Calculated properties

A Ni dopant on a Si site in Ir2Si (space group Pnma) (1 out of 8) was studied in HSE06, where its density of states within about 0.4 eV of the Fermi energy equals 0.348 states/eV per atom.

Pt2GeSn (space group Pmmn) was studied in optB88-vdW, where its density of states within about 0.2 eV of the Fermi energy equals 0.421 states/eV per atom.